crystal & space group & method & bulk elastic modulus [GPa] \\
\hline
SnZn2F6 & P-62m & SevenNet-0 (machine-learned potential) & 67 \\